Computed values

Within DD-PBE0 on HSE06 geometries, the S–vacancy complex (S_{C}–V_{Si}) in 4H-silicon carbide (4H polytype, charge +1, spin 3/2, on the hexagonal site of Si and the quasi-cubic site of C, about Cs symmetry, nucleus: C with 4 Si at 1.88 to 1.89 Å, 2.91 Å from the atom with the most spin, mean of 2 alike) (remark: a state with opposed spins is lower; the ground state is unsure) is found to have an isotropic ¹³C hyperfine coupling a of 6.08 MHz, an axial ¹³C hyperfine coupling b (A∥ = a + 2b) of 1.86 MHz and a net spin on the atom (in its Voronoi cell) of 0.050 electrons.

A substitutional Se impurity (Se_{C}) in cubic diamond (carbon) (charge -1, spin 1/2, about Cs symmetry, nucleus: C with 4 C at 1.53 to 1.57 Å, 3.07 Å from the atom with the most spin, mean of 2 alike) was studied in DD-PBE0 on HSE06 geometries (remark: this charge is never the stable one; probably depends on the cell's size), where its isotropic ¹³C hyperfine coupling a equals 31.8 MHz, its axial ¹³C hyperfine coupling b (A∥ = a + 2b) equals 0.82 MHz and its net spin on the atom (in its Voronoi cell) equals 0.010 electrons.